When ordered PbS₀.₂₅Se₀.₅Te₀.₂₅ in Pm is calculated with vdW-DF-cx (remark: doubtful: it includes the strain energy of another functional's geometry), the ΔHf is -0.49 eV per atom. We ran DFT-PBEsol on Rb₂ZrWCl₆ in P-3m1 and found that its ΔHf is -1.37 eV per atom. We ran PBE+D3 on Sb₂OSeTe in R3m (remark: doubtful: it includes the strain energy of another functional's geometry) and found that its ΔHf is -0.34 eV per atom. When ZnSc₂TiO₆ in R3 is calculated with MACE-MPA-0 (machine-learned potential), the ΔHf is -3.10 eV per atom. When a two-dimensional structure of NbWS₄ is calculated with MACE-MPA-0 (machine-learned potential), the ΔHf is -0.93 eV per atom. We ran DFT-PBE on ordered PbS₀.₇₅Te₀.₂₅ in Cm (P1 atomic arrangement with 46% mixed pairs) and found that its ΔHf is -0.48 eV per atom. When Hf₂TiVS₈ in Pm is calculated with DFT-PBE, the ΔHf is -1.14 eV per atom. We ran DFT-PBE on KGe₃P₃ in Pmc2₁ and found that its ΔHf is -0.24 eV per atom. We ran DFT-PBE on ordered AlAs₀.₅P₀.₅ in P3m1 and found that its ΔHf is -0.55 eV per atom. When TiVSi4 in Amm2 is calculated with DFT (r2SCAN), the ΔHf is -0.40 eV per atom. When TaNb₂TiC₃ in R3m is calculated with BLYP (remark: doubtful: it includes the strain energy of another functional's geometry), the ΔHf is -0.68 eV per atom. We ran DFT-PBEsol on Nb₃Mo₃PtAl in Pmm2 and found that its ΔHf is -0.25 eV per atom. We ran DFT (LDA) on ordered Ge₀.₁₂₅Si₀.₈₇₅C in P3m1 and found that its ΔHf is -0.18 eV per atom. When ordered In₀.₅GaAl₀.₅Se₃ in Cm is calculated with PBEsol+D3(BJ) (remark: doubtful: it includes the strain energy of another functional's geometry), the ΔHf is -0.50 eV per atom. When In3GaSbAs3 in Pm is calculated with SCAN, the ΔHf is -0.24 eV per atom. We ran DFT (r2SCAN) on ordered YIn₀.₅Ga₀.₅O₃ in R3 and found that its ΔHf is -2.86 eV per atom. When HAlO2 in Pmmn is calculated with revPBE (remark: doubtful: it includes the strain energy of another functional's geometry), the ΔHf is -2.09 eV per atom. As measured, HAlO2 (boehmite, Cmcm) has a formation enthalpy of -987.4 kJ/mol (298 K). We ran DFT-PBE on TiRhCu₂Al₈ in P422 (remark: doubtful: it includes the strain energy of another functional's geometry) and found that its ΔHf is -0.22 eV per atom. We ran SevenNet-0 (machine-learned potential) on Cu5Sn3 in P-6m2 and found that its ΔHf is 0.11 eV per atom. When a two-dimensional structure of TaMoTe₄ is calculated with DFT (LDA) (remark: doubtful: it includes the strain energy of another functional's geometry), the ΔHf is -0.18 eV per atom. When SiNbO₄ in R-3m is calculated with DFT-PBE, the ΔHf is -1.96 eV per atom. We ran PET-OMAD-S (machine-learned potential) on Sn2Ge5Te7 in C2/m and found that its ΔHf is -0.14 eV per atom. We ran PBE+U on Ba₃VCr₂O₉ in P6₃/mmc and found that its ΔHf is -2.72 eV per atom. When VFeBi in F-43m is calculated with PET-OMat-S (machine-learned potential), the ΔHf is 0.24 eV per atom.